tetragonal Ni3CuAl2(110) surface in P4/mmm, no. 123, 8.2 Å film by DFT (LDA) => γ_surf 2.19 J m-2
tetragonal SrMg3La2(110) surface in P4/mmm, no. 123, 11.3 Å film by DFT-r2SCAN => γ_surf 0.72 J m-2
Sc2TiNbGe2 in P-4m2, (001) surface, 7.3 Å film by DFT-PBEsol => γ_surf 1.10 J m-2
orthorhombic Zr3GaN(110) surface in Cmcm, no. 63, 6.4 Å film by DFT (LDA) (remark: doubtful: it includes the strain energy of another functional's geometry) => γ_surf 2.32 J m-2
Ti2InN MAX phase(10-10) surface, 5.3 Å film by DFT-PBEsol => γ_surf 2.22 J m-2
rhombohedral Rh3Al4(0001) surface in R-3m, no. 166, 13.4 Å film by vdW-DF3-opt1 (remark: doubtful: it includes the strain energy of another functional's geometry) => γ_surf 1.68 J m-2
monoclinic LaHfNbN3(100) surface in P2_1/m, no. 11, 11.1 Å film by vdW-DF-C09 (remark: doubtful: it includes the strain energy of another functional's geometry) => γ_surf 2.59 J m-2
rutile VO2(100) surface, 11.3 Å film by PET-OMat-S (machine-learned potential) => γ_surf 1.03 J m-2
V2GaC in P63/mmc, (11-20) surface, 7.3 Å film by PET-OMat-S (machine-learned potential) => γ_surf 2.63 J m-2
rhombohedral La3ZnN(11-20) surface in R-3c, no. 167, 7.0 Å film by r2SCAN+D3(BJ) (remark: doubtful: it includes the strain energy of another functional's geometry) => γ_surf 1.05 J m-2
InGa4AsSb4 in Cm, (010) surface, 4.3 Å film by PET-MAD-S 1.6 (machine-learned potential) => γ_surf 0.45 J m-2
MnFe7 in I4/mmm, (100) surface, 9.9 Å film by DFT-PBEsol => γ_surf 2.99 J m-2
orthorhombic Sc3Se2S(100) surface in Immm, no. 71, 5.6 Å film by DFT-HSE06 (remark: doubtful: it includes the strain energy of another functional's geometry) => γ_surf 0.88 J m-2
trigonal MgScCu2Ga2(11-20) surface in P-3m1, no. 164, 6.4 Å film by PET-OMat-S (machine-learned potential) => γ_surf 1.29 J m-2
hexagonal Ca3InO(11-20) surface in P6_3/mmc, no. 194, 6.8 Å film by DFT-PBEsol => γ_surf 0.90 J m-2
BaPd2Sb2 in P4/nmm, (100) surface, 9.4 Å film by DFT-PBEsol => γ_surf 0.75 J m-2